First-principles data

At the modified Tersoff (force field) level, hexagonal diamond Si (P63/mmc) shows a softest optical mode frequency at q = 0 (negative if unstable) of 184.1 cm⁻¹.
At the DFT-PBEsol level, InAuCuSb (P3m1) shows a softest optical mode frequency at q = 0 (negative if unstable) of 84.05 cm⁻¹, a 300 K lattice-scattering resistivity in the basal plane of 8.549 micro-ohm cm, a phonon resistivity ρ_ph parallel to c at T = 300 K of 12.98 micro-ohm cm, a λ_ep of 0.360 and an electronic mean free path at T = 300 K of 13.21 nm.
At the WC level, alpha-Ti ((0001) plane strained biaxially by -1.6%) shows a softest optical mode frequency at q = 0 (negative if unstable) of 113.1 cm⁻¹.
According to DFT-PBEsol, hcp Lu has a softest optical mode frequency at q = 0 (negative if unstable) of 73.18 cm⁻¹, a phonon resistivity ρ_ph parallel to c at T = 300 K of 24.41 micro-ohm cm, a λ_ep of 0.570 and an electronic mean free path at T = 300 K of 2.696 nm. When it is measured, the resistivity is 34.7 μΩ cm (single crystal, along c, 298 K) and the electron–phonon coupling constant is 0.31.